Q: What does rev-vdW-DF2 give for the reaction Ti(N(CH3)2)2(Cp)* → Ti(N(CH3)2)2* + (Cp)* on Si-terminated TiSi(210) (axes b < c < a) (remark: this method missed its lab check; the saddle has no imaginary mode on a rigid slab; the surface itself rearranges; DFT didn't follow the whole path)?
A: The Ea from the adsorbed reactant is 0.82 eV.

Task: estimate the r2SCAN+rVV10 result for a Co atom (bonded to 5 C; one of 2 alike) of intact adsorbed dicobalt hexacarbonyl tert-butylacetylene on clean Rh(111) surface (coverage 1.01 × 10¹⁴ cm⁻²) (remark: at best metastable, as a reacted form is lower).
Answer: shortest Co–C bond 1.74 Å, longest Co–C bond 2.02 Å and z coordinate relative to the highest non-hydrogen atom of the slab without adsorbate 2.3 Å

Task: estimate the rev-vdW-DF2 result for the elementary step *Al(N(CH3)2)(CH3) → *Al(N(CH3)2) + *CH3 on Al3Ta(110) (Al termination) (remark: this method puts whole depositions too far uphill).
Answer: reaction energy for separately adsorbed reactants and products 0.83 eV

Task: estimate the PBEsol result for one Cl atom replacing N in the TiN(111)/o-Hf0.5Zr0.5O2/TiN(111) structure with 5.6 added O per nm² (0.9 angstrom beneath interface no. 1 within the electrode, bonding partners 6 Ti, 6.3×10¹³ per square centimetre) (remark: one site in one model; the oxide holds a little charge at the Fermi level; only its sign was checked against measurements).
Answer: ΔΦe, positive for increasing effective work function 0.06 eV

Task: estimate the r2SCAN+rVV10//rev-vdW-DF2 result for adsorbed Mo(c-CCHCHCHCHCH)(C6H6) on Mo(111) (remark: the same calculation in rev-vdW-DF2 missed its lab check).
Answer: E_form (ref. Mo(s), CH4(g), H2(g)) 10.76 eV

Task: estimate the HSE06 result for V_O near the a-Al2O3/a-SiO2 interface (at a depth of 2.1 Å in amorphous Al2O3 from interface 2, 3-fold coordinated by Al) (remark: one site in one model; the glass itself may hold the carrier; this method missed its lab check; includes rebonding).
Answer: 1D configuration coordinate offset ΔQ, charge states 0/-2 9.2 amu^½ Å

Q: What does LAK give for V2H (C2/m) (geometry optimized at the r²SCAN level, axis convention b < a < c) (remark: the lattice has imaginary phonons at 295 K in one or more functionals)?
A: The resistivity times electron mean free path (same λ for all states, from the directional mean of the conductivity) is 7.05 ×10⁻¹⁶ Ω m².

Task: estimate the HSE06 on r2SCAN geometries result for an O atom (neighbours Ga at 1.85 Å (which has 5 O), In at 2.12 Å (5 O), In at 2.12 Å (4 O); 3.27 Å from the defect) at an O vacancy (charge +1; the missing O was bonded to 3 In and 1 Zn; nearest metals In at 1.9 Å, In at 2.1 Å, In at 2.7 Å, Zn at 2.7 Å and In at 3.6 Å) in a-In–Ga–Zn–O with cation ratio In:Ga:Zn = 5:1:3 (remark: not checked against measurements; a learned potential made the glass; it may ionize in a larger cell; this form is never the stable one in HSE06).
Answer: ¹⁷O Fermi contact term -38.1 MHz, ¹⁷O HFC tensor principal value of least magnitude -27.7 MHz, intermediate-magnitude principal value of the ¹⁷O hyperfine tensor -27.8 MHz and largest-magnitude ¹⁷O A-tensor principal component -58.7 MHz

Task: estimate the r2SCAN+rVV10//rev-vdW-DF2 result for SiFN(CH3)2 on the Si-terminated (111) surface of C54-phase TiSi2 (remark: the same calculation in rev-vdW-DF2 missed its lab check).
Answer: formation energy relative to CH4(g), NH3(g), SiH4(g), HF(g) and H2(g) -0.19 eV

Task: estimate the PBEsol ΔSCF on r2SCAN geometries result for an O atom (bonded to 1 Al at 1.89 Å, 1 W at 2.01 Å and 1 Hf at 2.09 Å; bonded to the added Al; 2.0 Å into the monoclinic HfO2(010) from the electrode's outer plane) at Al on Hf's site (3.0 Å into the monoclinic HfO2(010) from the electrode's outer plane) in a stack of monoclinic HfO2(010) film with W(110) top and bottom electrodes and 5.6 × 10¹⁴ cm⁻² of extra oxygen (remark: atoms' shifts narrowly missed their lab check; one small model of the interface; the oxide's binding energies are probably too high).
Answer: O 1s binding energy relative to the Fermi level, calibrated to one measured line 530.32 eV

Q: What does PBEsol ΔSCF on r2SCAN+rVV10 geometries give for a Si atom (in SiH; bonded to H, and to 3 Ru of the surface; one of 2 alike) of reacted Si2H6 (split into H2Si2 (on Ru) and 4 × H (on Ru)) on clean Ru(0001) surface (coverage 0.99 × 10¹⁴ cm⁻²) (remark: its lab check passed, but had no case like this; other products may be lower)?
A: The Si 2p3/2 binding energy (referenced to the Fermi level, calibrated to one measured line) is 99.49 eV.

Q: What does ωB97M-V//ωB97X-D3(BJ) give for the gas-phase dissociation Se(SH)2⁻ → Se(SH) + SH⁻ (remark: not checked against measurements)?
A: The ΔE of dissociation at 0 K is 0.98 eV.

Q: What does r2SCAN give for Ga_In at the inversion domain boundary with the IDB* structure on the (10-10) plane in InN (P6_3mc) (net charge 0 e) (remark: not checked against measurements)?
A: The segregation energy at the site closest to the fault plane (negative = bound) is -0.032 eV and the minimum segregation energy among sites near the fault, negative if attractive is -0.078 eV.

Q: What does LAK give for AgCd (Pm-3m) (remark: not checked against measurements; the lattice has imaginary phonons at 295 K in one or more functionals)?
A: The product of bulk resistivity and electron mean free path, ρ₀λ, for constant mean free path is 9.13 ×10⁻¹⁶ Ω m².

Task: estimate the HSE06 result for In_{Al} in corundum (Al2O3) (relaxed off-site In configuration, -2 charge state).
Answer: d(In–O) for the 3 closest O neighboring In or its starting site 2.16 Å, In–O stretching force constant for the 3 nearest O atoms among the neighbors of In and of its initial site 7.7 eV/Å², interatomic distance between In and the 4th through 6th closest of the oxygen atoms adjacent to it or to its unrelaxed position 2.52 Å and stretching constant k(In–O) for the 4th–6th nearest O among atoms neighboring In or its starting site 0.8 eV/Å²

Q: What does optB88-vdW//r2SCAN+rVV10 give for the reaction Hf(NMe2)4 → HfC8H24N4(H2)* (in which the surface's O-H bond parts, with what it took from the surface in brackets; Hf(NMe2)4 = tetrakis(dimethylamido)hafnium) at a full inhibitor layer of (dimethylamino)trimethylsilane (bound by SiMe3(NMe2) + H* → SiC3H9* + C2H7N; 2.7 per nm²) on amorphous WO3 with 4.1 OH per nm² (a model of tungsten's native oxide) (1.46 nm² cell) (remark: not checked against measurements; one patch of a glass that a learned potential made)?
A: The reaction energy to the adsorbed products, relative to the separated reactants is 1.14 eV.

Q: What does HSE06 give for nitrogen substituting for oxygen in amorphous Ga2O3 (O position with first-shell Ga at 1.82, 1.91, 1.95 Å in the undefected host, EF at the CB minimum, (1/2)N2 and (1/2)O2 as energy references) (remark: a learned potential made the glass; not checked against measurements, and a related check on crystals missed; a single hole may be bound too weakly; one site in one model)?
A: The E_form, charge state 0 is 4.90 eV.

Task: estimate the r2SCAN + Boltzmann transport with a constant mean free path result for SrPd2Bi2 (P2_1/m) (geometry optimized at the r²SCAN level, axis convention b < a < c) (remark: not checked against measurements; without dispersion, so weakly bound layers or chains may lie too far apart).
Answer: transverse Lorentz-force magnetoresistance Δρ/ρ (mean over three axes, B × MFP = 100 T nm) 3.3 %, transverse Lorentz-force magnetoresistance Δρ/ρ (mean over three axes, B × MFP = 1000 T nm) 62 %, longitudinal orbital magnetoresistance Δρ/ρ at Bℓ = 100 T nm, averaged over three axes 1.7 % and longitudinal orbital magnetoresistance Δρ/ρ at Bℓ = 1000 T nm, averaged over three axes 23 %

Task: estimate the PBEsol result for wurtzite ZnO with 8.33% Be on the cation sublattice (σ = 0, monodomain, single SQS configuration, Zn44Be4O48) (remark: the same calculation in r2SCAN+rVV10 missed its lab check).
Answer: d33 piezoelectric coefficient 10.4 pm/V, d31 piezoelectric coefficient -5.3 pm/V, d15 piezoelectric coefficient -12.0 pm/V and effective piezoelectric coefficient d33,f of a clamped film along c 5.29 pm/V

Q: What does r2SCAN + spin-orbit coupling give for NaAuGe (Imm2) (relaxed using the r2SCAN functional, a the shortest axis and c the longest)?
A: The resistivity–mean free path product for transport along a, constant-λ approximation is 12.6 ×10⁻¹⁶ Ω m², the b-axis ρ₀λ figure of merit in the constant-mean-free-path approximation is 39.3 ×10⁻¹⁶ Ω m², the ρλ along the c axis at constant λ is 19.1 ×10⁻¹⁶ Ω m² and the resistivity times electron mean free path (same λ for all states, from the directional mean of the conductivity) is 19.1 ×10⁻¹⁶ Ω m².

Q: What does optB88-vdW//rev-vdW-DF2 give for TiBr2 adspecies on the Al termination of Al3Ti(110) (remark: the same calculation in rev-vdW-DF2 missed its lab check)?
A: The E_form (ref. Ti(s), HBr(g), H2(g)) is -3.88 eV.

Q: What does ωB97M-V/C-PCM//B3LYP-D4 give for the breaking of the Si–O linkage by H3PO4 in water for phosphosilicate glass modeled as the Si(OH)3-OPO(OH)2 cluster (explicit solvation by 3 further H2O, 1 mol dm⁻³ etchant, associative mechanism as an alternative to the lowest route found) (remark: this method missed its lab check)?
A: The ΔG‡ at 25 °C (maximum rise in G from the reactants or any prior minimum) is 39.8 kJ mol⁻¹.

Task: estimate the scalar-relativistic MP2 result for a single gas-phase pair of neutral Mg and I atoms (ΔE = E_pair − ΣE_atom, lowest electronic state identified) (remark: not checked against measurements).
Answer: interaction energy at a separation of 0.2 Å 11149.0 eV, interaction energy at a separation of 0.25 Å 6880.9 eV, interaction energy at a separation of 0.3 Å 4585.2 eV, interaction energy at a separation of 0.35 Å 3196.4 eV, interaction energy at a separation of 0.4 Å 2263.9 eV and interaction energy at a separation of 0.45 Å 1638.5 eV

Q: What does ωB97M-V/SMD//B3LYP-D4 give for the aqueous cleavage of the Si-N bond of Si(OH)3-NHSiH3 (a cluster model of silicon nitride) by NH2O⁻ (3 further explicit waters, etchant at 1 mol/L, associative path) (remark: this method missed its lab check; the change with temperature is unreliable; ωB97M-V's Si-N barriers are far below those from measured etch rates)?
A: The ΔG‡ at 80 °C (maximum rise in G from the reactants or any prior minimum) is 55.8 kJ mol⁻¹ and the lg(k/s⁻¹) per bond from Eyring theory at 80 °C and c(etchant) = 1 mol/L is 4.6.